Within optB88-vdW//rev-vdW-DF2, the reaction Ru(acac)3* + O* → Ru(acac)2* + CH3C(O)2CHC(CH3)O* on Ru(0001) (acac: acetylacetonate) (remark: the same calculation in rev-vdW-DF2 missed its lab check; an adsorbed state has a lower form, perhaps behind a barrier; the saddle is only one stage's, and another may be higher; a lower minimum lies just before the saddle; DFT didn't follow the whole path) is found to have an energy barrier measured from the isolated adsorbed reactants of 0.99 eV.
Within r²SCAN+rVV10//rev-vdW-DF2, the MoO2I2 + B → MoO2I + BI reaction with all species adsorbed on Mo(321) (remark: the same calculation in rev-vdW-DF2 missed its lab check; only an estimate, as no saddle converged; the top lies below the separated reactants or products) is found to have an energy barrier measured from the isolated adsorbed reactants of 0.53 eV.
Within optB88-vdW//rev-vdW-DF2, the reaction Rh(CH2CHCHCH2)(Cp)* + H* → Rh(CH2CHCHCH2)* + CpH* on Rh(211) (remark: the same calculation in rev-vdW-DF2 missed its lab check; the path may rise further; only an estimate, as no saddle converged) is found to have an energy barrier measured from the isolated adsorbed reactants of 2.08 eV.
the Langmuir–Hinshelwood step acac(a) + NH3(a) → Hacac(a) + NH2(a) over Ir(211) (Hacac: acetylacetone (enol), acac: acetylacetonate) was studied in optB88-vdW//rev-vdW-DF2 (remark: the same calculation in rev-vdW-DF2 missed its lab check; the barrier may be too low, as DFT didn't follow the whole path), where its energy barrier measured from the isolated adsorbed reactants equals 1.01 eV.